First-principles data

Formula & Functional & Remark & Result \\
\hline
Si$_{0.89}$Ca$_{0.11}$O$_{0.72}$N$_{0.78}$ glass & r²SCAN+rVV10 & a learned potential made the glass & average Born effective charge of Ca 2.45 e; average Born effective charge of N -2.24 e; average Born effective charge of O -1.90 e; average Born effective charge of Si 3.20 e \\
In$_2$O$_3$-Ga$_2$O$_3$-SnO$_2$ glass (molar ratio 72.6:16:11.3) & r²SCAN+rVV10 & a learned potential made the glass & average Born effective charge of Ga 3.01 e; average Born effective charge of In 3.28 e; average Born effective charge of O -2.14 e; average Born effective charge of Sn 4.00 e \\